We ran r2SCAN with spin–orbit coupling on negative charge carriers (e⁻) in Ba2PtH6 (Cmce) and found that its Seebeck coefficient at room temperature and a carrier concentration of 1e+18 cm⁻³ is -533 uV/K, its Seebeck coefficient at room temperature and a carrier concentration of 1e+19 cm⁻³ is -338 uV/K, its Seebeck coefficient at room temperature and a carrier concentration of 1e+20 cm⁻³ is -160 uV/K and its Seebeck coefficient at room temperature and a carrier concentration of 1e+21 cm⁻³ is -55 uV/K.
We ran r2SCAN with spin–orbit coupling on holes in the valence band of Ba2UO2(PO4)2 (P-1) (remark: The holes are so heavy that they may hop rather than move in bands, which the calculation assumes) and found that its Seebeck coefficient at 600 K and a carrier concentration of 1e+18 cm⁻³ is 746 uV/K, its Seebeck coefficient at 600 K and a carrier concentration of 1e+19 cm⁻³ is 548 uV/K, its Seebeck coefficient at 600 K and a carrier concentration of 1e+20 cm⁻³ is 349 uV/K and its Seebeck coefficient at 600 K and a carrier concentration of 1e+21 cm⁻³ is 144 uV/K.
When ZnInAlSe4 (I-4) is calculated with r2SCAN and r2SCAN+rVV10, the maximum Pockels coefficient r_max is 3.79 pm/V, the largest EO figure of merit n³r is 60.8 pm/V and the maximum electro-optic figure of merit n³r/ε (ε along the field) is 6.39 pm/V.
When CuPtGaO4 (Imma) (for T = 300 K) is calculated with r2SCAN meta-GGA, the cutoff frequency for 50% of the phonon heat transport is 53 cm^-1 and the cutoff frequency for 90% of the phonon heat transport is 181 cm^-1.
When Gd2SiO5 (C2/c) (for T = 300 K) is calculated with r2SCAN meta-GGA, the cubic anharmonic force as a percentage of the harmonic force at classical thermal displacements is 14, the percentage of the inverse lifetime of heat-carrying phonons due to four-phonon collisions is 10 and the coherence contribution to lattice thermal conductivity in percent is 12.
We ran r2SCAN meta-GGA on MgZn2N2 (P-3m1) (for T = 300 K) and found that its phonon frequency below which 50% of the heat is carried for a grain size of 100 nm is 96 cm^-1 and its phonon frequency below which 90% of the heat is carried for a grain size of 100 nm is 305 cm^-1.
When CoTi2O2(PO4)2 (P21/c) (for T = 300 K) is calculated with r2SCAN+U, the phonon thermal conductivity (κph) is 4.7 W/mK, the isotope-pure lattice thermal conductivity (LTC) is 4.7 W/mK, the lattice thermal conductivity at a crystallite size of 100 nm is 3.6 W/mK, the lattice thermal diffusivity (D_lat) is 2.0 mm²/s, the volumetric specific heat at constant volume is 2.38 MJ/(m³ K) and the heat-capacity-weighted anharmonic linewidth-to-frequency ratio in percent is 1.8.
When AuRhF6 (R-3) is calculated with r2SCAN meta-GGA, the maximum phonon frequency is 556 cm^-1, the highest LO phonon frequency at Γ is 556 cm^-1, the average phonon frequency ⟨ω⟩ is 275 cm^-1, the Debye temperature from the mean phonon frequency is 527 K, the max. phononic bandgap width is 55 cm^-1 and the vibrational zero-point energy is 51.1 meV atom⁻¹.
When Cr(N2H5)2(SO4)2 (P-1) is calculated with r2SCAN+rVV10, the rms vibrational amplitude of chromium along a single axis at T = 0 K is 0.048 angstrom, the rms vibrational amplitude of nitrogen along a single axis at T = 0 K is 0.064 angstrom, the rms vibrational amplitude of hydrogen along a single axis at T = 0 K is 0.133 angstrom, the rms vibrational amplitude of sulfur along a single axis at T = 0 K is 0.046 angstrom and the rms vibrational amplitude of oxygen along a single axis at T = 0 K is 0.066 angstrom.
When ZrPtAl (P-62m) is calculated with r2SCAN meta-GGA, the (1/ρ)(dρ/dT) at room temperature is 0.36 % per K, the resistivity ρ at T = 77 K is 11 μΩ cm, the 8 nm wire resistivity at room temperature along the best of three axes is 38 μΩ cm, the current-weighted electron mean free path at room temperature is 3.3 nm, the transport relaxation time τtr (Drude model, 300 K) is 7.4 fs and the κel at room temperature from the Wiedemann–Franz relation is 12 W/mK.
We ran r2SCAN meta-GGA on La4As2O4S5 (P1) (remark: signs depend on the cell's orientation) and found that its SHG tensor component d11 is 14.7 pm/V, its SHG tensor component d22 is 7.69 pm/V, its SHG tensor component d13 is -5.04 pm/V, its SHG tensor component d12 is 3.19 pm/V, its SHG tensor component d23 is -2.61 pm/V and its SHG tensor component d31 is 2.59 pm/V.
When spinel CdFe2O4 (for T = 600 K) is calculated with r2SCAN+U, the phonon thermal conductivity (κph) is 4.9 W/mK, the isotope-pure lattice thermal conductivity (LTC) is 4.9 W/mK, the lattice thermal conductivity at a crystallite size of 100 nm is 3.5 W/mK, the lattice thermal diffusivity (D_lat) is 1.5 mm²/s, the volumetric specific heat at constant volume is 3.27 MJ/(m³ K) and the heat-capacity-weighted anharmonic linewidth-to-frequency ratio in percent is 5.8.
When Cs2LiLuCl6 (Fm-3m) is calculated with r2SCAN+rVV10, the E_form is -2.52 eV per atom.
We ran r2SCAN+rVV10 on RbSmTe2 (R-3m) (for T = 300 K) and found that its median free path ℓ of the phonons that carry heat is 16 nm, its median velocity of the phonons responsible for heat conduction is 1.5 km s⁻¹ and its median lifetime of heat-carrying phonons is 10 ps.
When MgZn4S5 (P3m1) (at 300 K) is calculated with r2SCAN meta-GGA, the cubic anharmonic force as a percentage of the harmonic force at classical thermal displacements is 21 and the percentage of the inverse lifetime of heat-carrying phonons due to four-phonon collisions is 12.
When negative charge carriers (e⁻) in Ca3Lu4O9 (R3) is calculated with r2SCAN with spin–orbit coupling, the Seebeck coefficient at room temperature and a carrier concentration of 1e+18 cm⁻³ is -386 uV/K, the Seebeck coefficient at room temperature and a carrier concentration of 1e+19 cm⁻³ is -198 uV/K and the Seebeck coefficient at room temperature and a carrier concentration of 1e+20 cm⁻³ is -61 uV/K.
We ran r2SCAN+rVV10 on CrPTeS3 (C2/m) and found that its specific heat cv at 298 K is 0.423 J/(g K).
We ran HSE06 with spin–orbit coupling on negative charge carriers (e⁻) in AsPO4 (Pnma) and found that its maximum PF/τ at room temperature is 17 ×10¹⁰ W/(m K² s), its maximum PF/τ at 600 K is 36 ×10¹⁰ W/(m K² s) and its maximum PF/τ at 900 K is 48 ×10¹⁰ W/(m K² s).
We ran r2SCAN meta-GGA on BiAuO3 (Pbcm) (for T = 300 K) and found that its median heat-carrier speed in the most thermally conductive direction is 1.6 km s⁻¹ and its median phonon lifetime (heat-carrying modes, κ_max direction) is 3.6 ps.
When PrRhC2 (Amm2) is calculated with r2SCAN with spin–orbit coupling (remark: The undoped crystal's own electrons and holes change the coefficient by 10 μV/K or more up to 10²¹ per cm³ at 300 K, up to 10²¹ at 600 K and up to 10²¹ at 900 K, and the second set's often at heavier doping and lower temperature too. Those values, of which some even have their sign reversed, hang on the overlap, and on giving electrons and holes the same relaxation time. r2SCAN can close a real gap), the intrinsic thermopower at room temperature with a scattering rate proportional to the density of states is 2 uV/K, the intrinsic thermopower at 600 K with a scattering rate proportional to the density of states is 0 uV/K and the intrinsic thermopower at 900 K with a scattering rate proportional to the density of states is -5 uV/K.
When Cu(SCN)2 (P-1) is calculated with r2SCAN+rVV10, the maximum phonon frequency is 2190 cm^-1, the highest LO phonon frequency at Γ is 2183 cm^-1, the average phonon frequency ⟨ω⟩ is 476 cm^-1, the Debye temperature from the mean phonon frequency is 913 K, the max. phononic bandgap width is 1299 cm^-1 and the vibrational zero-point energy is 88.5 meV atom⁻¹.
When Na2W4O13 (C2/m) is calculated with r2SCAN meta-GGA (remark: has imaginary modes), the electronic part of the relative permittivity (εel) is 4.40, the refractive index (RI) is 2.10, the optical anisotropy Δn is 0.564, the electronic zero-frequency reflectivity R(0) is 0.126, the optical polarizability is 33.1 Å³ per formula unit and the highest polar LO phonon frequency is 984 cm^-1.
When LiTaTeO6 (R3) (for T = 300 K) is calculated with r2SCAN meta-GGA, the phonon thermal conductivity (κph) is 14 W/mK, the isotope-pure lattice thermal conductivity (LTC) is 14 W/mK, the lattice thermal conductivity at a crystallite size of 100 nm is 8.7 W/mK, the lattice thermal diffusivity (D_lat) is 5.1 mm²/s, the volumetric specific heat at constant volume is 2.68 MJ/(m³ K) and the heat-capacity-weighted anharmonic linewidth-to-frequency ratio in percent is 1.5.
When holes in the valence band of TiSn2O6 (P42/mnm) is calculated with r2SCAN with spin–orbit coupling, the maximum PF/τ at room temperature is 5.1 ×10¹⁰ W/(m K² s), the maximum PF/τ at 600 K is 13 ×10¹⁰ W/(m K² s) and the maximum PF/τ at 900 K is 21 ×10¹⁰ W/(m K² s).